[r2SCAN] MnPd₃Zn₁₂ intermetallic (P4/mmm): maximum local magnetic moment = 3.59 μB, volume magnetization μ_0M = 0.18 T, magnitude of the spin polarisation P at the Fermi energy = 11 %, ferromagnetic stabilization energy relative to the lowest competing magnetic order = 19 meV per magnetic atom
[r2SCAN+rVV10] ordered ZnTe₀.₈Se₀.₂ (P3m1): theoretical density = 5.64 g cm⁻³, signed distance to the hull of all other phases (positive above) = 23 meV atom⁻¹, cohesive energy per atom = 2.68 eV per atom
[r2SCAN] MoMnP (Pnma): magnetic moment per atom = 0.0 μ_B/atom
[r2SCAN] LaAuSn₂ intermetallic (P4/nmm): magnetic moment per atom = 0.0 μ_B/atom
[PBEsol] niobium aluminum carbide Nb₄AlC₂ (P6₃/mmc), (0001) surface: WF = 4.7 eV
[derived from r2SCAN and from AFQMC on cohesion (with the RPA's size correction)] wurtzite-derived MgGeN₂: volumetric cohesive energy E_coh/V from auxiliary-field QMC = 0.390 eV/Å³
[r2SCAN] strontium copper silicide Sr₂CuSi (P2₁/m): B_0 = 29 GPa
[r2SCAN] gupeiite (Fe₃Si), (210) surface: surface energy per unit area = 2.3 J/m²
[r2SCAN] MgMoN2 (P63/mmc): ΔH_f = -1.1 eV per atom
[r2SCAN] La₂Os intermetallic (Pnma), (001) surface: WF = 2.4 eV
[r2SCAN] Co4Zn3 (I4/mmm): B_0 = 150 GPa
[a photovoltaic cell's simulation (drift-diffusion from r2SCAN+rVV10 and HSE06, with an input set by hand)] Rb₂GeS₃ (C2/m), light: sun, lifetime: 1, gap: HSE06, bands: semilocal, electron mobility: 11, hole mobility: 7.3, shift: -0.09 (remark: with an input set by hand): η_cell under solar irradiation = 0.428 %, open-circuit voltage under solar illumination = 2.29 V, short-circuit current per unit incident power under solar illumination = 2 mA/W, FF (solar illumination) = 76 %